crystal	system	theory	remark	result
bare TiN(100)	reaction [C4H9S]* + CCTBA → [C4H9S]Co2(CO)5(C6H10)* + CO (CCTBA = dicobalt hexacarbonyl tert-butylacetylene) at a full inhibitor layer of butanethiol (bound by BuSH → C4H9S* + ½ H2; 5.6 per nm²), 1.78 nm² cell, gas at 10 Pa	transition-state theory on r2SCAN+rVV10	not checked against measurements; from a constrained structure, not a true saddle; the reference layer relaxed to a lower form; with estimated vibrations	log10 of the reactive sticking coefficient at 250 °C -61.5
clean (110) facet of Mo	reaction MoF6 → MoF4* + F* + F* at a full inhibitor layer of trimethoxy(propyl)silane (bound by Si(nPr)(OMe)3 → SiC5H13O2* + CH2O* + ½ H2; 2.0 per nm²), less one molecule per cell,, cell footprint 1.54 nm², gas pressure set to 10 Pa	transition-state theory on optB88-vdW//r2SCAN+rVV10	not checked against measurements; an upper limit; with estimated vibrations	log10 of the reactive sticking coefficient at 400 °C 0.0